Calculated properties

Compound  Space group  Theory  Strongest infrared line [cm-1]  Strongest infrared line's intensity [km/mol]  Total infrared intensity [km/mol]  Highest polar longitudinal frequency [cm-1]
NaTiF4 (sodium titanium fluoride)  Pbcn  r²SCAN+U and HSE06  576  400  1801  691
CaV2O5 (calcium vanadium oxide)  Pmmn  PBEsol+U  569  1734  6470  997
Mg2InSbN4  Pmn2_1  DFT (r2SCAN)  473  1630  6791  736
Ba3MgW2O9 (barium magnesium tungsten oxide)  C2  r²SCAN+U and HSE06  281  1768  15840  789
CaTiF6  Fm-3m  DFT (r2SCAN)  552  2833  3783  703
Sr2GaWO6 (strontium gallium tungsten oxide)  P2_1/c  r²SCAN+U and HSE06  620  1209  10269  770
SnBS3  P2_1/c  r²SCAN+rVV10 and r²SCAN  697  499  1851  724
CoGaTeO6  P4_2nm  r²SCAN+U  549  1943  6438  787
SrVO(PO4)  C2/c  r²SCAN+U and HSE06  651  2176  8215  1099
LaTiSbO6  P312  DFT (r2SCAN)  405  2519  9764  714
Ba2Cu(BO3)2  C2/m  r²SCAN and HSE06  1148  3156  7838  1382
FeTaO4 (iron orthotantalate)  P2/c  r²SCAN+U and HSE06  452  1561  8401  828
BaGd2PdO5 (barium gadolinium palladium oxide)  P4/mbm  r²SCAN and HSE06  585  1500  7183  707
MgNiFe4O8 (magnesium nickel iron oxide)  C2/m  r²SCAN+U and HSE06  338  2244  11464  720
stillwellite-type PrGeBO5  P3_1  DFT (r2SCAN)  724  905  6461  1110
K2Zn2Si8O19  C2  DFT (r2SCAN)  1069  3631  22277  1232
sillimanite-type lithium zinc fluorosulphate  -  DFT (r2SCAN)  1089  1047  4409  1248
CoTeO3 (cobalt(II) tellurite)  Pnma  r²SCAN+U and HSE06  599  659  3697  733
Cu6TaVS8 (copper tantalum vanadium sulfide)  P-4m2  DFT (r2SCAN)  415  327  942  459
Lu3CuO6  P-1  DFT (r2SCAN)  334  1431  6791  663
Sb2SeS2  C2/m  r²SCAN+rVV10 and r²SCAN  96  708  2772  317
BaZnF4 (barium zinc fluoride)  Cmc2_1  DFT (r2SCAN)  169  251  1337  499
Al3Te3I  Pnma  r²SCAN+rVV10 and r²SCAN  263  426  1311  413
BaFeF5  P21/c  r²SCAN+U and HSE06  501  204  2037  591
MgGa2SnN4 (magnesium gallium tin nitride)  I-42m  DFT (r2SCAN)  521  4349  7186  720
Ba3Co(CN)3  P63/m  DFT (r2SCAN)  1686  8852  11961  1735
SrFeSn(PO4)3  R-3  r²SCAN+U and HSE06  1041  2776  15708  1244
CuMgO2 (copper magnesium oxide)  P2_1/m  r²SCAN and HSE06  478  846  2407  717
BiCo2F9 (bismuth cobalt fluoride)  C2  r²SCAN+U and HSE06  449  852  5641  647
NaNd2IrO6  P21/c  r²SCAN and HSE06  411  1054  8153  704
CdBr2  P63mc  r²SCAN+rVV10 and r²SCAN  113  218  258  183
CuMgMn3O8  Cm  r²SCAN+U and HSE06  440  2940  10777  737